Computed values

When an In atom (bonded to 3 C, and to O of the surface) of intact adsorbed InMe3 on Mo(110)-(2×1) with 0.5 ML of O in threefold hollow sites (coverage 0.89 per nm²) is calculated with r2SCAN+rVV10 (remark: at best metastable, as a reacted form is lower), the shortest In–C bond length is 2.16 angstrom, the longest In–C bond length is 2.22 angstrom, the In(adsorbate)-O(surface) bond distance is 2.40 angstrom and the height relative to the topmost heavy atom of the surface before adsorption is 2.3 angstrom.
We ran r2SCAN+rVV10 on an In atom (bonded to 3 C, and to N of the surface) of intact adsorbed InMe3 on (0001) surface of β-Si3N4 with NH2 and NH coverages of 6.0 and 6.0 nm⁻² (coverage 0.67 per nm²) and found that its shortest In–C bond length is 2.19 angstrom, its longest In–C bond length is 2.20 angstrom, its In(adsorbate)-N(surface) bond distance is 2.37 angstrom and its height relative to the topmost heavy atom of the surface before adsorption is 2.3 angstrom.